Crystal; System; Functional; Remark; Result
low-cristobalite SiO2(101) with 4.9 single silanol groups per square nanometre; "reaction O-WF5* + GeH4 → O-WHF4* + GeH3F (ligand swap with a co-reactant; following O-H* + WF6 → O-WF5* + HF; the grafted W is bonded to one O of the surface), 1.63 nm² surface cell"; rev-vdW-DF2//r2SCAN+rVV10; not checked against measurements; "activation barrier (from the adsorbed state) 1.33 eV; transition-state energy (relative to the separated reactants) 1.10 eV; reverse barrier (from the adsorbed products) 0.44 eV; overall barrier (largest rise from any state to a later one, desorption included) 1.49 eV"
amorphous Si3N4 with surface densities of 4.3 NH2 and 4.3 NH per nm²; reaction N-H* + EtI → N-C2H5* + HI (EtI = iodoethane), 1.16 nm² supercell; ωB97M-V//r2SCAN+rVV10; "r2SCAN+rVV10 missed its lab check on barriers; its edge-sharing tetrahedra may be unusually reactive; one patch of a glass that a learned potential made; the slab has a lower form"; "activation barrier (from the adsorbed state) 1.48 eV; transition-state energy (relative to the separated reactants) 0.85 eV"
hydrogen-terminated silicon (111) with one Si-H bond per top-layer atom; etch step (*Si)3Si• + PF5(g) → (*Si)3SiF + PF4(g) (the dangling bond taking F from PF5), 1.15 nm² surface cell; HSE06-D3(BJ)//r2SCAN+rVV10; "this method missed its lab check on barriers; semilocal DFT tends to lower or remove radicals' barriers"; "activation barrier (from the adsorbed state) 1.03 eV; transition-state energy (relative to the separated reactants) 0.78 eV; reverse barrier (from the adsorbed products) 1.20 eV; overall barrier (largest rise from any state to a later one, desorption included) 1.03 eV"
unpassivated, adsorbate-free Si(001) surface, 2×1; "reaction SiH2(g) → SiH2* (addition to dangling bonds; the Si atom bridges the two sites) at neighbouring atoms of two dimers in one row (bare Ge and bare Ge), 2.36 nm² surface cell"; r2SCAN+rVV10; "this method missed its lab check on barriers; a state with two lone dangling bonds may have a lower, spin-polarized form; no saddle was found"; activation barrier (from the start of the path) 0.00 eV
W(110), with half a layer of O in threefold hollows (2×1); reaction H2 → H* + H* (on the surface's metal atoms), 1.13 nm² cell; optB88-vdW//r2SCAN+rVV10; r2SCAN+rVV10 missed its lab check on barriers; "activation barrier (from the adsorbed state) 0.13 eV; transition-state energy (relative to the separated reactants) 0.05 eV"